Formula & Space group & Case & Functional & Remark & Result \\
\hline
B2 ScPt & Pm-3m & wavelength: 633, thickness: 10 & PBE, for the best-conducting or the mean polarisation & - & energy of the lowest plasmon for the best-conducting or the mean polarisation 2.42 eV \\
LiIr2Zn2 & R-3m & - & r²SCAN+rVV10, for the best-conducting or the mean polarisation & above a zero of ε1 at 1.78 eV that is too damped to count & energy of the lowest plasmon for the best-conducting or the mean polarisation 12.14 eV \\
Li3Cu2P2 & P-4m2 & wavelength: 633, thickness: 10 & PBEsol, for the best-conducting or the mean polarisation & - & energy of the lowest plasmon for the best-conducting or the mean polarisation 1.73 eV \\
LiAuAl & P6_3/mmc & - & r²SCAN, for the best-conducting or the mean polarisation & - & energy of the lowest plasmon for the best-conducting or the mean polarisation 10.89 eV \\
rock-salt ScBi & Fm-3m & - & r²SCAN, for the best-conducting or the mean polarisation & above a zero of ε1 at 0.53 eV that is too damped to count & energy of the lowest plasmon for the best-conducting or the mean polarisation 15.27 eV \\
MgAu2Sn2 & P-4m2 & - & r²SCAN, for the best-conducting or the mean polarisation & - & energy of the lowest plasmon for the best-conducting or the mean polarisation 8.26 eV \\
KMo3S3 & P6_3/m & wavelength: 633, thickness: 10 & PBEsol, for the best-conducting or the mean polarisation & - & energy of the lowest plasmon for the best-conducting or the mean polarisation 0.78 eV; photon energy at which transitions between bands give an ε2 of 1 for the best-conducting or the mean polarisation 1.75 eV \\
NaCuSb & F-43m & - & r²SCAN, for the best-conducting or the mean polarisation & - & energy of the lowest plasmon for the best-conducting or the mean polarisation 2.29 eV \\
HfTa12O29 & I-4m2 & - & r²SCAN, for the best-conducting or the mean polarisation & - & energy of the lowest plasmon for the best-conducting or the mean polarisation 2.00 eV \\
CaAu3Ge & P4/nmm & - & r²SCAN, for the best-conducting or the mean polarisation & - & energy of the lowest plasmon for the best-conducting or the mean polarisation 11.06 eV \\
MgAl6Si4 & R-3c & - & r²SCAN, for the best-conducting or the mean polarisation & - & energy of the lowest plasmon for the best-conducting or the mean polarisation 16.13 eV \\
Lu4Ni2C4N & Pmm2 & - & r²SCAN+rVV10, for the best-conducting or the mean polarisation & - & energy of the lowest plasmon for the best-conducting or the mean polarisation 17.44 eV \\
TaIr & Pmma & - & r²SCAN, for the best-conducting or the mean polarisation & - & energy of the lowest plasmon for the best-conducting or the mean polarisation 14.92 eV \\
SrCu2Sn2 & C2/m & - & r²SCAN, for the best-conducting or the mean polarisation & - & energy of the lowest plasmon for the best-conducting or the mean polarisation 12.57 eV \\
Li5Hg3 & P6_3/mcm & wavelength: 633, thickness: 10 & PBEsol, for the best-conducting or the mean polarisation & - & energy of the lowest plasmon for the best-conducting or the mean polarisation 6.62 eV \\
ordered Na0.5Li2.5Sn & R3m & - & r²SCAN, for the best-conducting or the mean polarisation & - & energy of the lowest plasmon for the best-conducting or the mean polarisation 2.00 eV \\
Nb3Si2 & P4/mbm & - & r²SCAN, for the best-conducting or the mean polarisation & above a zero of ε1 at 1.26 eV that is too damped to count & energy of the lowest plasmon for the best-conducting or the mean polarisation 20.56 eV \\
B2 ScCu & Pm-3m & - & r²SCAN, for the best-conducting or the mean polarisation & above a zero of ε1 at 2.36 eV that is too damped to count & energy of the lowest plasmon for the best-conducting or the mean polarisation 13.04 eV \\
ordered Cs0.5K0.5Au & P-6m2 & - & r²SCAN+rVV10, for the best-conducting or the mean polarisation & - & energy of the lowest plasmon for the best-conducting or the mean polarisation 5.97 eV \\
Ni2P & Fm-3m & wavelength: 633, thickness: 10 & PBEsol, for the best-conducting or the mean polarisation & above a zero of ε1 at 2.09 eV that is too damped to count & energy of the lowest plasmon for the best-conducting or the mean polarisation 22.15 eV \\
LiSrBi2I & P4/nmm & - & r²SCAN+rVV10, for the best-conducting or the mean polarisation & - & energy of the lowest plasmon for the best-conducting or the mean polarisation 14.21 eV \\
KNb3S6 & P6322 & wavelength: 555, thickness: 200 & r²SCAN, for the best-conducting or the mean polarisation & - & energy of the lowest plasmon for the best-conducting or the mean polarisation 0.94 eV; photon energy at which transitions between bands give an ε2 of 1 for the best-conducting or the mean polarisation 2.18 eV \\
Ca2InN & Cmcm & wavelength: 633, thickness: 10 & PBEsol, for the best-conducting or the mean polarisation & - & energy of the lowest plasmon for the best-conducting or the mean polarisation 10.82 eV \\
ScPtSn & F-43m & wavelength: 633, thickness: 10 & PBEsol, for the best-conducting or the mean polarisation & above a zero of ε1 at 1.32 eV that is too damped to count & energy of the lowest plasmon for the best-conducting or the mean polarisation 13.16 eV \\